Calculated properties

We ran PW91 on Hg2BiCl (R3m) (remark: doubtful: it includes the strain energy of another functional's geometry) and found that its E<sub>form</sub> is -0.15 eV per atom.